Simulation summary

* AuCa2Ge2 (space group C2/m, monoclinic), Ta substituting for Ca (11-fold site), site fraction 1/12: HSE06 electronic density of states near the Fermi level (within about 0.4 eV) 0.222 states/eV per atom
* Y3Pt12Sn (space group P4/mmm): r²SCAN electronic density of states near the Fermi level (within about 0.4 eV) 0.572 states/eV per atom
* Ga2Au2Sr (space group Cmme, orthorhombic), Hg substituting for Ga (5-fold site), site fraction 1/12: LDA electronic density of states near the Fermi level (within about 0.4 eV) 0.434 states/eV per atom
* AgRh2Y5 (space group Fmmm, orthorhombic), Cu substituting for Ag, site fraction 1/4: vdW-DF3-opt1 electronic density of states near the Fermi level (within about 0.4 eV) 0.934 states/eV per atom
* Pd9ZrCa2 (space group P4/mmm, tetragonal), neutral Ca-site vacancy, 24-atom simulation cell: OFR2 electronic density of states near the Fermi level (within about 0.4 eV) 0.789 states/eV per atom
* ordered Hf0.2Zr0.8C (space group C2/m, monoclinic): BEEF-vdW electronic density of states near the Fermi level (within about 0.4 eV) 0.158 states/eV per atom
* IrLaCaSr2 (space group P4/mmm, tetragonal), neutral Ir-site vacancy, 30-atom simulation cell: r2SCAN+SOC electronic density of states near the Fermi level (within about 0.4 eV) 0.895 states/eV per atom
* Cr3Nb2Si (space group P63/mmc, hexagonal): mBEEF electronic density of states near the Fermi level (within about 0.4 eV) 0.554 states/eV per atom
* Y2Pd5Cu5 (space group Pmmm), Sr substituting for Y (18-fold site), 1 in 4: HISS electronic density of states near the Fermi level (within about 0.4 eV) 0.233 states/eV per atom
* Al2Cu4Sr3 (space group C2/m, monoclinic), Ba substituting for Sr (15-fold site), site fraction 1/9: r²SCAN electronic density of states near the Fermi level (within about 0.4 eV) 0.481 states/eV per atom
* Zn5Rh5Sr2 (space group Pmmm, orthorhombic), Eu substituting for Sr (next to 12 Rh and 6 Zn), site fraction 1/4: HSE06 electronic density of states near the Fermi level (within about 0.4 eV) 0.379 states/eV per atom, spin polarization P close to the Fermi level 9.27 %, net spin magnetic moment per cell 6.963 μ_B, max. atomic spin moment m_s 6.903 μ_B
* Zr12HfMg3 (space group P4/mmm, tetragonal): r2SCAN-L electronic density of states near the Fermi level (within about 0.4 eV) 1.129 states/eV per atom
* NiPd3Ge4 (space group Pm, monoclinic), neutral Pd-site vacancy (site 2 of 3), 32-atom simulation cell: r²SCAN electronic density of states near the Fermi level (within about 0.4 eV) 0.295 states/eV per atom
* ordered Si2.5Ge1.5C (space group Cm, monoclinic): r²SCAN electronic density of states near the Fermi level (within about 0.4 eV) 0.061 states/eV per atom
* TaHfC2 (space group R-3m, rhombohedral), neutral Hf-site vacancy, 28-atom simulation cell: LDA electronic density of states near the Fermi level (within about 0.4 eV) 0.218 states/eV per atom
* Al4MgCa (space group F-43m, cubic), neutral Mg on the Al site, 48-atom simulation cell: HSE06 electronic density of states near the Fermi level (within about 0.4 eV) 0.429 states/eV per atom
* ZnCu4Ca2Ge3 (space group P-4m2, tetragonal), neutral Zn on the Cu site (site 2 of 3), 30-atom simulation cell: r²SCAN electronic density of states near the Fermi level (within about 0.4 eV) 0.368 states/eV per atom
* Al2ZnPdSc4 (space group R-3m, rhombohedral), neutral Zn on the Sc site (next to 4 Al, 3 Pd and 1 Zn), 32-atom simulation cell: r2SCAN+D3(BJ) electronic density of states near the Fermi level (within about 0.4 eV) 0.558 states/eV per atom
* In3Au5 (space group Cmcm, orthorhombic): vdW-DF-C09 electronic density of states near the Fermi level (within about 0.4 eV) 0.312 states/eV per atom
* Sr2Au4Al3Ge (space group P-4m2), neutral Al vacancy (4-fold site), 40-atom cell: AM05 electronic density of states near the Fermi level (within about 0.4 eV) 0.416 states/eV per atom
* Ti4HfSe5Te5 (space group P3m1, trigonal): HSE06+D3(BJ) electronic density of states near the Fermi level (within about 0.4 eV) 0.283 states/eV per atom
* CaMoO3 (space group Pnma): r2SCAN+SOC electronic density of states near the Fermi level (within about 0.4 eV) 0.500 states/eV per atom
* SnPd2Sc2 (space group P4/mbm, tetragonal): LDA electronic density of states near the Fermi level (within about 0.4 eV) 0.533 states/eV per atom
* GaZnCu6 (space group P-6m2, hexagonal): AM05 electronic density of states near the Fermi level (within about 0.4 eV) 0.292 states/eV per atom